Crystal; Symmetry; Functional; Result
Ba2CaCl6; Immm; r2SCAN+rVV10; "lowest optic-mode frequency ω_opt,min 63 cm^-1; highest phonon frequency 241 cm^-1"
tin disulfide (SnS2); I4_1/amd; r2SCAN+rVV10; "lowest optic-mode frequency ω_opt,min -51 cm^-1; highest phonon frequency at Γ with the non-analytical term correction 379 cm^-1"
ZnC2N3; P-1; r2SCAN+rVV10; "lowest optic-mode frequency ω_opt,min 46 cm^-1; highest phonon frequency at Γ with the non-analytical term correction 2357 cm^-1; total hyperbolic bandwidth 277 cm^-1"
WS2; P31m; r2SCAN+rVV10; "lowest optic-mode frequency ω_opt,min -71 cm^-1; highest phonon frequency at Γ with the non-analytical term correction 459 cm^-1"
lead iodide (PbI2); Pnma; r2SCAN+rVV10; "lowest optic-mode frequency ω_opt,min 12 cm^-1; highest phonon frequency 120 cm^-1"
magnesium oxalate (MgC2O4); P2_1/c; r2SCAN+rVV10; "lowest optic-mode frequency ω_opt,min 118 cm^-1; highest phonon frequency at Γ with the non-analytical term correction 1781 cm^-1; total hyperbolic bandwidth 413 cm^-1; frequency of the softest polar mode 191 cm^-1"
PbSrCl4; Pmn2_1; r2SCAN+rVV10; "lowest optic-mode frequency ω_opt,min 28 cm^-1; highest phonon frequency 240 cm^-1"
TaWO5(ClO2); P-1; r2SCAN+rVV10; "lowest optic-mode frequency ω_opt,min 34 cm^-1; highest phonon frequency at Γ with the non-analytical term correction 1010 cm^-1; total hyperbolic bandwidth 780 cm^-1; frequency of the softest polar mode 48 cm^-1"
ZrPb2S4; I4/mmm; r2SCAN+rVV10; "lowest optic-mode frequency ω_opt,min -104 cm^-1; highest phonon frequency at Γ with the non-analytical term correction 434 cm^-1"
LaCs3I4Br2; P4_2/m; r2SCAN+rVV10; "lowest optic-mode frequency ω_opt,min -8 cm^-1; highest phonon frequency 171 cm^-1"
TaO2I; Cmcm; r2SCAN+rVV10; "lowest optic-mode frequency ω_opt,min -27 cm^-1; highest phonon frequency at Γ with the non-analytical term correction 789 cm^-1"
GaTeCl; Pnnm; r2SCAN+D4; "lowest optic-mode frequency ω_opt,min 21 cm^-1; highest phonon frequency at Γ with the non-analytical term correction 382 cm^-1; total hyperbolic bandwidth 95 cm^-1; frequency of the softest polar mode 82 cm^-1"
HfTl2Se3; P2_1/m; r2SCAN+rVV10; "lowest optic-mode frequency ω_opt,min 29 cm^-1; highest phonon frequency at Γ with the non-analytical term correction 217 cm^-1; vibrational frequency of thallium moving in phase with its own copies 50 cm^-1"
alpha-zirconium nitride bromide; -; r2SCAN+rVV10; "lowest optic-mode frequency ω_opt,min 54 cm^-1; highest phonon frequency at Γ with the non-analytical term correction 707 cm^-1"